When Au2In3 (space group C2/m) (on the lattice of Cu2In3) is calculated with PBEsol+D3(BJ), the density of states within about 0.2 eV of the Fermi level is 0.330 states/eV per atom. When MgScPtSi (space group P63mc) is calculated with DFT-r2SCAN, the density of states within about 0.2 eV of the Fermi level is 0.250 states/eV per atom. We ran DFT-PBE on CuCo2AlO4 (space group C2/m) (+2% biaxial strain in the (001) plane, other dimensions held) and found that its density of states within about 0.2 eV of the Fermi level is 0.357 states/eV per atom, its energy relative to the unstrained cell is 10.96 meV/atom and its mean in-plane stress, positive in tension is 8.436 GPa. We ran DFT-PBE on Hf2TiMoN4 (space group P4mm) (at 9 GPa) and found that its density of states within about 0.2 eV of the Fermi level is 0.470 states/eV per atom.